Calculated properties

B2GP-PLYP-D3(BJ)//ωB97X-D3(BJ) predicts that the gas-phase dissociation Cr(CO)5(SMe2) → Cr(CO)5 + Me2S (remark: not checked against measurements) has a bond dissociation energy at 0 K of 1.76 eV.

CCSD(T)//ωB97X-D3(BJ) gives the gas-phase dissociation Ru(CO)3(OH2) → Ru(CO)2(OH2) + CO (remark: not checked against measurements; some of this molecule's thresholds have a large triples correction) a bond dissociation energy at 0 K of 1.47 eV.

r2SCAN-D4//ωB97X-D3(BJ) predicts that the gas-phase dissociation Hf(OMe)3(OSiMe3) → Hf(OMe)3 + OSiMe3 (remark: not checked against measurements) has a bond dissociation energy at 0 K of 5.74 eV.

B2GP-PLYP-D3(BJ)//ωB97X-D3(BJ) predicts that ScCl3·OC4H8 → ScCl2·OC4H8 + Cl, isolated molecules (thf: tetrahydrofuran) (remark: not checked against measurements) has a bond dissociation energy at 0 K of 5.37 eV.